First-principles data

Formula, Space group, Case, Method, Density of states within about 0.4 eV of the Fermi energy [states/eV per atom]
PtIn2, Fm-3m, "Co substituting for Pt, 1 in 8", HSE06, 0.370
tetragonal Cu2MoTi5, I4/mmm, "neutral Ti vacancy (V_Ti) (next to 4 Cu, 2 Mo and 8 Ti), 32-atom supercell", PBEsol, 1.207